* KTl2TaSe4 [I-42m, tetragonal]: hybrid DFT (HSE06) calculated band-gap energy 2.8 eV
* Sc3Rh2Au [P4/mmm, tetragonal]: DFT (r2SCAN) interband contribution to ε2 at 3 eV 6.6, interband contribution to ε2 at 5 eV 11
* Ta2Nb5Ir [I4/mmm, tetragonal]: DFT (r2SCAN) mean atoms-in-molecules (AIM) basin volume for Ta 18.2 Å3, mean atoms-in-molecules (AIM) basin volume for Nb 15.9 Å3, mean atoms-in-molecules (AIM) basin volume for Ir 23.2 Å3
* GdNi4As2 [P42/mnm, tetragonal]: DFT (r2SCAN) mean net atomic charge of Gd from Bader analysis 1.57 e, mean net atomic charge of Ni from Bader analysis -0.04 e, mean net atomic charge of As from Bader analysis -0.71 e